Calculated properties

Calculations on Sc4Au3In (R-3m) (+2% biaxial strain in the (10-10) plane, other dimensions held) with r2SCAN yield a density of states within about 0.2 eV of the Fermi energy of 0.695 states/eV per atom, a strain energy of 11.06 meV per atom and a ⟨σ$_{∥}$⟩ (tension positive) of 4.120 GPa. Calculations on TiO (P-62m) (-1.6% biaxial strain in the (10-10) plane) with LDA yield a density of states within about 0.2 eV of the Fermi energy of 0.139 states/eV per atom, a strain energy of 8.210 meV per atom and a ⟨σ$_{∥}$⟩ (tension positive) of -8.529 GPa. Calculations on Hf$_{3}$Se$_{2}$ (I4/mmm, no. 139) (+1% strain applied along the [110] axis) with optB88-vdW yield a density of states within about 0.2 eV of the Fermi energy of 0.329 states/eV per atom. With r²SCAN+SOC, we obtain for cubic Laves phase Cr$_{2}$Ta (+1.5% equibiaxial strain in (111)) a density of states within about 0.2 eV of the Fermi energy of 0.884 states/eV per atom, a strain energy of 7.037 meV per atom and a ⟨σ$_{∥}$⟩ (tension positive) of 5.441 GPa. With r2SCAN, we obtain for Al$_{2}$Cu$_{3}$Ru (Cmmm, no. 65) (with the lattice vectors of NiCu$_{3}$Al$_{2}$) a density of states within about 0.2 eV of the Fermi energy of 0.454 states/eV per atom. With PBEsol, we obtain for AgAl5 (P1) (on the lattice of MgAl5) (remark: doubtful) a density of states within about 0.2 eV of the Fermi energy of 0.416 states/eV per atom. With r²SCAN+SOC, we obtain for WNbCSn (P-6m2, no. 187) a density of states within about 0.2 eV of the Fermi energy of 0.605 states/eV per atom. With optB88-vdW, we obtain for Nb4AsP3 (C2) (+1.5% biaxial strain in the (001) plane) a density of states within about 0.2 eV of the Fermi energy of 0.148 states/eV per atom. Calculations on Sc2TeS (R3m) (+2% biaxial strain in the (11-20) plane) with vdW-DF (remark: doubtful: the average over energy may be far from the value at the Fermi level itself, and can even change the other way) yield a density of states within about 0.2 eV of the Fermi energy of 0.299 states/eV per atom. Calculations on Bi$_{2}$PbZn (I-42d, no. 122) (with the lattice vectors of ZnSnBi$_{2}$) with v2-sregTM yield a density of states within about 0.2 eV of the Fermi energy of 0.180 states/eV per atom. Calculations on ZnAgIn$_{2}$ (Pm, no. 6) (with the lattice vectors of Au$_{2}$AgZn) with PBEsol yield a density of states within about 0.2 eV of the Fermi energy of 0.327 states/eV per atom, an average Fermi velocity of 10.94 10⁵ m/s, a direction-averaged Drude plasma frequency of 9.833 eV and a ρ × λ (directional average) of 7.067 10⁻¹⁶ Ω m². Calculations on Ti3WAu2 (P4/mmm) with PBEsol+SOC yield a density of states within about 0.2 eV of the Fermi energy of 0.978 states/eV per atom and a largest orbital moment magnitude on any atom of 0.027 μ_B.